Computed values

We ran r2SCAN ΔSCF on r2SCAN+rVV10 geometries on a C atom (in C9H24HfN3; bonded to 2 H, N and C; one of 3 alike) of the adsorbed product of the step O-H* + Hf(NEtMe)4 → O-Hf(NEtMe)3* + HNEtMe on hydroxyl-covered (0001) face of alpha-Al2O3 bearing 15.3 bridged OH groups per square nanometre (coverage 0.73 per nm²) (remark: not checked against measurements; the product may have lower forms) and found that its ΔBE_initial(C 1s) vs. C bonded to 2 H, N and C in gaseous Hf(NEtMe)4 is -0.67 eV.